compound	space group	theory	result
NiCo₃Fe₆	#38	SOGGA	formation energy per atom 0.03 eV atom⁻¹
TiHfTaSe6	P3m1	DFT-LDA	electronic DOS in a window of about ±0.2 eV centered on the Fermi energy 0.388 states/eV per atom